Calculated properties

With r²SCAN on HSE06 geometries, we obtain for the magnesium–gallium complex (Mg_{Al}–Ga_{Al}) in alpha-Al₂O₃ [R3̄c, no. 167] (charge +1, spin 1, about C1 symmetry, nucleus: O with 3 Al at 1.83 to 1.92 Å and 1 Mg at 1.96 Å, 4.24 Å from the atom with the most spin) (remark: in a test radical the isotropic part was over 25% off the all-electron value) an isotropic ¹⁷O hyperfine coupling a of -7.47 MHz and an axial ¹⁷O hyperfine coupling b (A∥ = a + 2b) of -8.78 MHz.